Calculations on MnFe2Si (space group P4/mmm, tetragonal) (120° spiral spin structure) with PBEsol yield an electronic DOS in a window of about ±0.4 eV centered on the Fermi energy of 0.884 states/eV per atom, a largest local spin magnetic moment μ_spin of 2.515 μB and an energy relative to the ferromagnetically initialized state of 112.4 meV per Mn atom.
With TM, we obtain for ordered Zr0.875Ti0.125Si (space group Cm, monoclinic) an electronic DOS in a window of about ±0.4 eV centered on the Fermi energy of 0.328 states/eV per atom.
Calculations on ordered AgAl0.75Ga0.25Te2 (space group Cm, monoclinic) (ε_[001] = -3%, uniaxial) with r2SCAN yield an electronic DOS in a window of about ±0.4 eV centered on the Fermi energy of 0.070 states/eV per atom, an energy relative to the unstrained structure of 4.139 meV atom⁻¹ and a uniaxial stress (tension positive) of -1.411 GPa.
Calculations on Si3GeSn2 (space group P3m1, trigonal) (biaxially strained by -2% in the (0001) plane) with mBEEF yield an electronic DOS in a window of about ±0.4 eV centered on the Fermi energy of 0.158 states/eV per atom.
Calculations on μ-Nb6Co7 (space group R-3m, rhombohedral) (at 10 GPa) with PBEsol yield an electronic DOS in a window of about ±0.4 eV centered on the Fermi energy of 1.221 states/eV per atom, a spin polarization P close to the Fermi level of -0.88 % and a largest local spin magnetic moment μ_spin of 0.284 μB.
With LDA, we obtain for Sc4SiSe2S (space group Cmmm, orthorhombic) an electronic DOS in a window of about ±0.4 eV centered on the Fermi energy of 0.413 states/eV per atom.
With PBEsol, we obtain for CaMn2N3 (space group Cmcm) an electronic DOS in a window of about ±0.4 eV centered on the Fermi energy of 0.586 states/eV per atom.
Calculations on HfMn2Al5 (space group I4/mmm, tetragonal) with r2SCAN yield an electronic DOS in a window of about ±0.4 eV centered on the Fermi energy of 0.384 states/eV per atom and a largest local spin magnetic moment μ_spin of 2.994 μB.
With OFR2, we obtain for Nb2Mo3Se10 (space group Cm, monoclinic) an electronic DOS in a window of about ±0.4 eV centered on the Fermi energy of 0.312 states/eV per atom.
With LDA, we obtain for NbMo3Se7Te (space group P3m1, trigonal) (biaxially strained by -1% in the (0001) plane) an electronic DOS in a window of about ±0.4 eV centered on the Fermi energy of 0.280 states/eV per atom.
Calculations on Ba3Sc2HfO9 (space group P-3m1, trigonal) with LAK yield an electronic DOS in a window of about ±0.4 eV centered on the Fermi energy of 0.802 states/eV per atom.
Calculations on Ti5MoFe6 (space group Immm, orthorhombic) with WC yield an electronic DOS in a window of about ±0.4 eV centered on the Fermi energy of 0.790 states/eV per atom, a spin polarization P close to the Fermi level of 39.57 % and a largest local spin magnetic moment μ_spin of 0.618 μB.